Task: estimate the r²SCAN+rVV10 result for an unsupported (111) nanosheet comprising 6 cationic layers of orthorhombic Pca21-ZrO$_{2}$ (polar axis c, with 1 × (OH⁻ added on the positive face and H⁺ added on the negative face), doped with 2 Al for Zr and 1 O vacancy per 46 Å² cell, dopants in the outermost cation layer at the polarization's positive face) (remark: this method missed its lab check; includes a lasting rearrangement of the host).
Answer: segregation energy from the film's middle (negative if favorable) -0.769 eV per Al